Within HSE06, SrTiF6 (strontium hexafluorotitanate) in R-3m is found to have a mass density of 3.920 g/cm3, a mean distance to the closest neighbouring atom of 1.964 Å, a cell length a of 7.207 Å, a unit-cell edge length c of 7.048 Å and a mean distance between the titanium site and the 6 closest atoms of 1.861 Å.

LaPd3Si in P4mm was studied in MACE-MPA-0 (machine-learned potential), where its bulk elastic modulus equals 106 GPa.

Cs5CuO2Te in P4/mmm was studied in r²SCAN (remark: doubtful), where its reciprocal of the direction-averaged inverse hole effective mass equals 2.487 m0.

Within PBEsol, LaTaSbO in P4/nmm is found to have a mass density of 9.149 g/cm3, a mean distance to the closest neighbouring atom of 2.599 Å, a cell length a of 4.080 Å, a unit-cell edge length c of 9.978 Å and a mean distance between the antimony site and the 4 closest atoms of 2.833 Å.

Within optB88-vdW, ordered Sn0.3Ge0.1Si0.6 in R3m (remark: doubtful: it includes the strain energy of another functional's geometry) is found to have an E_form of 0.2 eV atom⁻¹.

Ag2MnSnS4 in I-42m was studied in r2SCANh, where its net magnetic moment μ equals 0.0 μB/atom.

CsNO3 in Pmmn (+1% biaxial strain in the (100) plane) was studied in r²SCAN, where its energy difference ΔE with respect to the unstrained lattice equals 0.537 meV atom⁻¹ and its average in-plane stress (tensile positive) equals 0.480 GPa.

Within BLYP, HfCrAg in P4/nmm is found to have a mean atomic volume of 18 Å³/atom.